DFT results

Within rev-vdW-DF2, an adlayer of Cp on Al-terminated γ-TiAl(110) (1.37 nm² cell) (remark: not checked against measurements; the surface itself rearranges) is found to have a mean energy of formation per adsorbate from CH<sub>4</sub>(g) and H<sub>2</sub>(g) at 5.1 per nm² of 5.93 eV.
I/Ni(111) adlayer system with atomic I (0.85 nm² cell) was studied in rev-vdW-DF2 (remark: not checked against measurements), where its mean energy of formation per adsorbate from I2(g) at 1.2 per nm² equals -2.07 eV, its mean energy of formation per adsorbate from I2(g) at 2.4 per nm² equals -2.07 eV, its mean energy of formation per adsorbate from I2(g) at 3.5 per nm² equals -2.06 eV, its mean energy of formation per adsorbate from I2(g) at 4.7 per nm² equals -2.06 eV, its mean energy of formation per adsorbate from I2(g) at 5.9 per nm² equals -1.84 eV and its mean energy of formation per adsorbate from I2(g) at 7.1 per nm² equals -1.62 eV.
an adlayer of Cp on Mo/N-terminated β-Mo2N(001) (1.08 nm² cell) was studied in RPBE//rev-vdW-DF2 (remark: not checked against measurements), where its mean energy of formation per adsorbate from CH<sub>4</sub>(g) and H<sub>2</sub>(g) at 0.9 per nm² equals 5.86 eV, its mean energy of formation per adsorbate from CH<sub>4</sub>(g) and H<sub>2</sub>(g) at 1.9 per nm² equals 5.90 eV, its mean energy of formation per adsorbate from CH<sub>4</sub>(g) and H<sub>2</sub>(g) at 2.8 per nm² equals 6.10 eV, its mean energy of formation per adsorbate from CH<sub>4</sub>(g) and H<sub>2</sub>(g) at 3.7 per nm² equals 6.37 eV and its mean energy of formation per adsorbate from CH<sub>4</sub>(g) and H<sub>2</sub>(g) at 4.6 per nm² equals 6.89 eV.
Within r2SCAN+rVV10//rev-vdW-DF2, an adlayer of (CH3)3CN on Si-terminated hexagonal MoSi2(10-11) (1.07 nm² cell) (remark: not checked against measurements; the surface itself rearranges; a forced packing, past saturation; may be far too high, as forms that rebuild the surface were set aside) is found to have an adlayer formation energy per adsorbate at 5.6 nm⁻², from CH<sub>4</sub>(g), NH<sub>3</sub>(g) and H<sub>2</sub>(g) of 4.12 eV.